Simulation summary

## gaseous RuCpCl(CO)2, name: dicarbonylchloro(cyclopentadienyl)ruthenium
ωB97M-V without VV10//ωB97X-D3(BJ) results
remark: not checked against measurements
average static electronic dipole polarizability: 19.0 Å3

## gaseous InBr3, name: indium tribromide
ωB97M-V without VV10//ωB97X-D3(BJ) results
remark: not checked against measurements
average static electronic dipole polarizability: 15.2 Å3

## gaseous SiHBrI, name: bromoiodosilyl radical
ωB97M-V without VV10//ωB97X-D3(BJ) results
remark: not checked against measurements
average static electronic dipole polarizability: 13.1 Å3

## gaseous W(PF3), name: (trifluorophosphine)tungsten
ωB97M-V without VV10//ωB97X-D3(BJ) results
remark: not checked against measurements; a ground state's spin is unsure
average static electronic dipole polarizability: 13.6 Å3

## gaseous TiHF3, name: trifluorohydridotitanium
ωB97M-V without VV10//ωB97X-D3(BJ) results
remark: not checked against measurements
average static electronic dipole polarizability: 5.30 Å3

## gaseous IrCp(CO)(NCMe), name: (acetonitrile)(carbonyl)(cyclopentadienyl)iridium
ωB97M-V without VV10//ωB97X-D3(BJ) results
remark: not checked against measurements
average static electronic dipole polarizability: 21.4 Å3

## gaseous Ir(PH3), name: (phosphine)iridium
ωB97M-V without VV10//ωB97X-D3(BJ) results
remark: not checked against measurements
average static electronic dipole polarizability: 11.3 Å3

## gaseous WMe4, name: tetramethyltungsten
ωB97M-V without VV10//ωB97X-D3(BJ) results
remark: not checked against measurements
average static electronic dipole polarizability: 15.1 Å3

## gaseous Rh(allyl), name: (allyl)rhodium
ωB97M-V without VV10//ωB97X-D3(BJ) results
remark: not checked against measurements
average static electronic dipole polarizability: 10.1 Å3

## gaseous GeH2(iPr), name: dihydrido(isopropyl)germanium
ωB97M-V without VV10//ωB97X-D3(BJ) results
remark: not checked against measurements
average static electronic dipole polarizability: 11.2 Å3

## gaseous Ta(NtBu)H3, name: (tert-butylimido)trihydridotantalum
ωB97M-V without VV10//ωB97X-D3(BJ) results
remark: not checked against measurements
average static electronic dipole polarizability: 15.7 Å3

## gaseous RuF6, name: ruthenium hexafluoride
ωB97M-V without VV10//ωB97X-D3(BJ) results
remark: not checked against measurements
average static electronic dipole polarizability: 8.02 Å3

## gaseous GeH2, name: germylene
ωB97M-V without VV10//ωB97X-D3(BJ) results
remark: not checked against measurements
average static electronic dipole polarizability: 5.60 Å3

## gaseous Mo(NtBu)2(OH)2, name: bis(tert-butylimido)dihydroxomolybdenum
ωB97M-V without VV10//ωB97X-D3(BJ) results
remark: not checked against measurements
average static electronic dipole polarizability: 25.5 Å3

## gaseous SnF2(NH2)2, name: diamidodifluorotin
ωB97M-V without VV10//ωB97X-D3(BJ) results
remark: not checked against measurements
average static electronic dipole polarizability: 7.90 Å3

## gaseous SiH(NiPr2), name: (diisopropylamido)hydridosilicon
ωB97M-V without VV10//ωB97X-D3(BJ) results
remark: not checked against measurements
average static electronic dipole polarizability: 17.3 Å3

## gaseous GaH(OiPr), name: hydrido(isopropoxo)gallium
ωB97M-V without VV10//ωB97X-D3(BJ) results
remark: not checked against measurements
average static electronic dipole polarizability: 11.6 Å3

## gaseous Te(OH)(OMe), name: hydroxo(methoxo)tellurium
ωB97M-V without VV10//ωB97X-D3(BJ) results
remark: not checked against measurements
average static electronic dipole polarizability: 9.18 Å3

## gaseous InMePh, name: methyl(phenyl)indium
ωB97M-V without VV10//ωB97X-D3(BJ) results
remark: not checked against measurements
average static electronic dipole polarizability: 19.9 Å3

## gaseous XeF3, name: xenon trifluoride
ωB97M-V without VV10//ωB97X-D3(BJ) results
remark: not checked against measurements
average static electronic dipole polarizability: 6.87 Å3

## gaseous SiF3(OAc), name: (acetato)trifluorosilane
ωB97M-V without VV10//ωB97X-D3(BJ) results
remark: not checked against measurements
average static electronic dipole polarizability: 7.69 Å3

## gaseous Mo(CO)4(N2), name: tetracarbonyl(dinitrogen)molybdenum
ωB97M-V without VV10//ωB97X-D3(BJ) results
remark: not checked against measurements
average static electronic dipole polarizability: 18.9 Å3

## gaseous HfCl3I, name: trichloroiodohafnium
ωB97M-V without VV10//ωB97X-D3(BJ) results
remark: not checked against measurements
average static electronic dipole polarizability: 17.0 Å3

## gaseous GaH2Et, name: ethyldihydridogallium
ωB97M-V without VV10//ωB97X-D3(BJ) results
remark: not checked against measurements
average static electronic dipole polarizability: 8.52 Å3